Within r2SCAN+rVV10, HCHO adsorbed on bare monoclinic HfO2(-111) (coverage 0.76 per nm², intact) (remark: a bond of the surface opens) is found to have a minimum O-Hf distance between adsorbate O and surface Hf of 1.96 Å, a minimum C-O distance between adsorbate C and surface O of 1.45 Å, a maximum change in C–O bond length upon adsorption of 0.158 Å and a maximum change in C–H bond length upon adsorption of -0.013 Å.